Compound, System, Functional, Remark, ⟨ε∞⟩
CdI2-type NiO2, -1% (0001) biaxial strain, PBE+D3(BJ), doubtful, 12.54